Computed values

* InGaO2 (R-3m), (01-12) surface, ending in O over InGa: r2SCAN mean of the two principal surface stresses (tension positive) 1.8 N/m